- TlBa<sub>2</sub>TaO<sub>6</sub> in Fm-3m: a calculation of effective masses (r2SCAN on HSE06's structure, without spin-orbit coupling) mean hole mass in r2SCAN 0.75 mₑ, density-of-states mass of the electrons 0.75 mₑ, electron mass in the lightest direction 0.37 mₑ, electron mass in the heaviest direction 0.37 mₑ, electrons' distance to the next band at their edge 1.80 eV, density-of-states mass of the holes 8.68 mₑ
- α-Ta<sub>3</sub>Ge: r2SCAN meta-GGA spin polarisation of the current, negative for the minority spin 0.0 %, lowest plasma frequency of any direction 1.41 eV, highest plasma frequency of any direction 1.77 eV, resistivity times mean free path 34.4 10⁻¹⁶ Ω m², resistivity times mean free path, along the best axis 31.5 10⁻¹⁶ Ω m², resistivity times mean free path, along the worst axis 42.1 10⁻¹⁶ Ω m²
- NaSb(BO<sub>3</sub>)<sub>2</sub> in R-3: r2SCAN meta-GGA net moment 0.00 μB per atom
- PdAu in I4<sub>1</sub>/amd: r2SCAN meta-GGA resistivity at 300 K of a square wire 8 nm wide in r2SCAN 29.1 μΩ cm